## Cu2AgAu4 (Pbam), neutral Ag on the Cu site (Ag(Cu)), 28-atom cell, from the pure elements
DFT (r2SCAN) results
ΔEf: 0.2 eV

## AlAg6Mg (P-6m2), neutral interstitial N (N(i)), 24-atom cell, from the pure elements
r2SCAN+rVV10 results
remark: doubtful: it includes the strain energy of another functional's geometry
ΔEf: 0.9 eV

## AlV2 (I4/mmm), neutral vacancy on the vanadium sublattice (v(V)), 27-atom cell, Al-rich
DFT-PBEsol results
ΔEf: 2.0 eV

## Fe4TaHf3 (P4/mmm), neutral vacancy on the Hf sublattice (V(Hf)) (site 1 of 2), 32-atom cell, from the pure elements
DFT (r2SCAN) results
remark: doubtful
ΔEf: 4.2 eV

## SnPt7 (Fm-3m), neutral Pt on the Sn site (Pt(Sn)), 32-atom cell, Pt-rich
DFT (r2SCAN) results
remark: doubtful
ΔEf: 0.2 eV

## Sn2CuSeS3 (R-3m), neutral vacancy on the Cu sublattice (V(Cu)), 28-atom cell, from the pure elements
hybrid DFT (HSE06) results
remark: doubtful: it includes the strain energy of another functional's geometry
ΔEf: -0.2 eV

## Mo3WS2Te6 (Cm), neutral vacancy on the S sublattice (V(S)) (next to 3 Mo), 24-atom cell, from the pure elements
DFT (LDA) results
remark: doubtful: it includes the strain energy of another functional's geometry
ΔEf: 4.1 eV

## V3SiC (Pnma), neutral vacancy on the Si sublattice (v(Si)), 40-atom cell, from the pure elements
DFT (LDA) results
remark: doubtful: it includes the strain energy of another functional's geometry
ΔEf: 4.1 eV

## Ga5In3Sb8 (Pmm2), neutral vacancy on the Sb sublattice (V(Sb)) (site 1 of 6), 32-atom cell, from the pure elements
hybrid DFT (HSE06) results
remark: doubtful: it includes the strain energy of another functional's geometry
ΔEf: 3.4 eV

## Zn5CdSeTe5 (P3m1), neutral Se on the Te site (Se(Te)) (site 3 of 5), 36-atom cell, from the pure elements
DFT (r2SCAN) results
ΔEf: -0.4 eV

## GaY4AsS2 (P2/m), neutral vacancy on the As sublattice (V(As)), 32-atom cell, from the pure elements
hybrid DFT (HSE06) results
remark: doubtful: it includes the strain energy of another functional's geometry
ΔEf: 3.7 eV

## CuNi2Ru (P-6m2), neutral vacancy on the Ni sublattice (V(Ni)), 36-atom cell, from the pure elements
r2SCAN+rVV10 results
ΔEf: 1.7 eV